Q: What does r2SCAN ΔSCF give for a random atom in a-InGaZnO4 (low density, 5.53 g/cc) (defect-free) (remark: not checked against measurements; a learned potential made the glass)?
A: The site-averaged O 1s CLS in 1 In + 1 Ga + 1 Zn coordination (10 sites, site BE minus mean O BE in the defect-free film) is -0.13 eV, the site-averaged O 1s CLS in 1 In + 1 Ga + 2 Zn coordination (4 sites, site BE minus mean O BE in the defect-free film) is 0.28 eV, the Zn 2p BE shift vs. the defect-free film's Zn mean (average of 16 sites) is 0.00 eV, the Zn 2p BE shift vs. the defect-free film's Zn mean (lowest of 16 sites) is -0.38 eV, the Zn 2p core-level shift (CLS) from the mean Zn 2p BE of the defect-free film, maximum across 16 sites is 0.35 eV and the Zn 2p ΔBE spread (1σ over 16 sites) is 0.21 eV.